Compound & Symmetry & System & Theory & Remark & Result \\
\hline
Al2NiTi & - & (001) film, ~12 Å thick, indexed on the ordered crystal's axes, outermost Al replaced by Ag & optB86b-vdW & - & work function 4.40 eV \\
cubic antiperovskite Sr3NBi & - & - & DFT (LDA) & - & vL (polycrystal) 4.302 km s⁻¹; transverse acoustic velocity vT in polycrystalline form 2.684 km s⁻¹; ΘD (elastic) 294.8 K \\
NbRu5Si4 & P4/mmm & (101) surface, 8.6 Å film & DFT (r2SCAN) & - & mean NN distance 2.414 Å; separation of the film's two opposite outermost atomic planes 7.950 Å; minimum interatomic distance 2.355 Å \\
CoAuS2 & No. 13 & - & DFT (r2SCAN) & - & volume 16.6 Å³ per atom \\
WTi5Ge2Si2 & No. 65 & - & optB88-vdW & doubtful: it includes the strain energy of another functional's geometry & E_form -0.30 eV/atom \\
Al8Cu4U & No. 139 & Fe substitutional on Cu, sublattice concentration 1/8 & TM & doubtful: it includes the strain energy of another functional's geometry & energy of substitution -0.56 eV \\
Al6P3As2Sb & No. 6 & - & DFT-PBEsol & - & theoretical largest energy gap near the Fermi level 0.522 eV; theoretical HOMO-LUMO energy gap ΔEHL 0.522 eV \\
Ta6CrRu & I4/mmm & - & MACE-MPA-0 (machine-learned potential) & - & E_form -0.14 eV/atom \\
Ti5CN4 & No. 139 & - & DFT-PBEsol & - & N(E) within ~0.2 eV of EF 0.371 states/eV per atom \\
ZnAg2SiO4 & No. 7 & Hg substitutional on Zn, sublattice concentration 1/4 & MS0 & - & theoretical largest energy gap near the Fermi level 0.558 eV; theoretical HOMO-LUMO energy gap ΔEHL 0.558 eV \\
YCoSn & Pnma & (100) surface, 7.2 Å film & r2SCAN+rVV10 & - & N(E) within ~0.2 eV of EF 0.534 states/eV per atom \\
potassium hexachloroniobate(IV) & No. 128 & neutral vacancy on the Nb sublattice, calculated in a cell of 36 atoms & rev-vdW-DF2 & - & N(E) within ~0.4 eV of EF 0.480 states/eV per atom \\
Al5NiPdCa & No. 44 & neutral vacancy on the Ca sublattice, calculated in a cell of 32 atoms & HSE03 & - & N(E) within ~0.4 eV of EF 0.339 states/eV per atom \\
AlTa3 & No. 63 & - & DFT (r2SCAN) & - & N(E) within ~0.2 eV of EF 0.439 states/eV per atom \\
Al5Rh6Ti & No. 65 & neutral vacancy on the Rh sublattice (next to 7 Al and 1 Ti), 36-atom supercell, elemental reference states & DFT-PBEsol & - & E_f 1.88 eV \\
(110)-oriented AlRh2Ta surface & No. 123 & 6.1 Å thick film & hybrid DFT (HSE06) & - & work function 4.67 eV \\
Pb2In2KCs & No. 99 & - & hybrid DFT (HSE06) & doubtful & N(E) within ~0.4 eV of EF 0.163 states/eV per atom \\
Ti5GeSi2 & No. 40 & neutral vacancy on the Ge sublattice, calculated in a cell of 32 atoms & DFT-PBEsol & - & N(E) within ~0.4 eV of EF 0.828 states/eV per atom \\
Ag2NaPS4 & No. 121 & - & PET-OMat-S (machine-learned potential) & - & volume 22.9 Å³ per atom \\
W2SnS4Se2 & - & neutral Sn-on-Se antisite (8-fold site) in a sheet, 27-atom cell, from the pure elements & DFT (LDA) & doubtful: it includes the strain energy of another functional's geometry & E_f 1.95 eV \\
ZrScSe & - & (101) film, ~10 Å thick, indexed on the ordered crystal's axes, outermost Sc replaced by Ge & DFT-PBEsol & - & N(E) within ~0.2 eV of EF 0.949 states/eV per atom \\
In5AgCa2 & No. 139 & neutral vacancy on the In sublattice (next to 4 Ca and 8 In), 32-atom supercell, elemental reference states & DFT (LDA) & doubtful: it includes the strain energy of another functional's geometry & E_f 1.13 eV \\
(010)-oriented AuPtCa2 surface & No. 38 & 7.8 Å thick film & r2SCAN+D3(BJ)-ATM & - & theoretical VBM–CBM gap 0.00 eV \\
ZrNiCuAl & F-43m & (110) surface, 6.5 Å film & hybrid DFT (HSE06) & - & theoretical VBM–CBM gap 0.00 eV \\